Computed values

## AgCuIn2Bi2 [#22]
GGA-PBEsol results
volume: 23 Å³ per atom

## ordered Mg0.2Cd0.8S0.6Te0.4 [#160]
HSEsol results
volume: 28 Å³ per atom